DFT results

[r2SCAN] cubic RhMnTiGe (space group F4̄3m, cubic): distance to the next valence band = 0.00 eV
[r2SCAN] Y4Pt3Zn (space group Pmm2): states at the Fermi level = 0.57 per eV per atom
[r2SCAN] orthorhombic In₂PdMg (space group Cmcm, orthorhombic): permittivity at 633 nm (ε1) = -8.3, permittivity at 633 nm (ε2) = 28
[r2SCAN] orthorhombic Bi₂₄O₄₁As₂ (space group P222, orthorhombic): electrons per atom (filled shells, Bi 6s) = 1.7, band centre from the valence band top (filled shells, Bi 6s) = -8.86 eV, electrons per atom (filled shells, Bi 6p) = 1.4, band centre from the valence band top (filled shells, Bi 6p) = -4.05 eV, electrons per atom (filled shells, As 4s) = 0.5, band centre from the valence band top (filled shells, As 4s) = -8.97 eV
[r2SCAN] orthorhombic GaSbO₄ (space group Cmmm, orthorhombic): mean Bader basin volume (Ga) = 7.0 Å³, mean Bader basin volume (Sb) = 8.9 Å³, mean Bader basin volume (O) = 12.2 Å³
[r2SCAN] monoclinic Zn₁₁CrZr (space group C2/m, monoclinic): net magnetic moment = 0.00 μB per atom
[r2SCAN+U] rhombohedral Ni₃Cr₂SbP₆O₂₄ (space group R3, rhombohedral): states at Fermi level with spin-orbit coupling = 0.20 per eV per atom
[r2SCAN+U] Ba2Bi2CuZnF14 (space group C2/c): energy above hull = 51 meV/atom, density = 5.93 g/cm³, formation energy with spin-orbit coupling = -2.903 eV/atom
[r2SCAN] NiAu2Te2 (space group Ibam): mean Bader basin volume (Ni) = 11.3 Å³, mean Bader basin volume (Au) = 22.2 Å³, mean Bader basin volume (Te) = 24.6 Å³
[r2SCAN] trigonal TaHfInO₆ (space group P3̄1c, trigonal): mean Bader charge (In) = 2.06 e, mean Bader charge (Hf) = 2.69 e, mean Bader charge (Ta) = 3.00 e, mean Bader charge (O) = -1.29 e
[r2SCAN] trigonal CoFe₂ (space group P3̄m1, trigonal): resistivity times mean free path along worst axis = 11.2 ×10⁻¹⁶ Ω m², spin polarisation of current = 79 %
[r2SCAN+rVV10] tetragonal BiAgCa₂ (space group P4/mmm, tetragonal): interband ε2 (0.5 eV) = 21, interband ε2 (0.75 eV) = 19, interband ε2 (1 eV) = 21, interband ε2 (1.25 eV) = 33, interband ε2 (1.5 eV) = 25, interband ε2 (2 eV) = 11